Calculated properties

amorphous InGaZnO4 generated with a cooling rate of 3 K/ps, O atom (bonded to 3 Ga; 2.48 Å from the defect) at interstitial H (charge -1; as H on metal; nearest metals Zn at 1.6 Å, Ga at 2.0 Å, Zn at 2.2 Å, Zn at 2.8 Å and Ga at 2.9 Å) by r²SCAN (remark: such values missed their lab check; a learned potential made the glass; usually not the lowest form at this charge) → ¹⁷O quadrupole coupling C_Q (eQV_zz/h) 6.27 MHz, electric-field-gradient (EFG) asymmetry η 0.52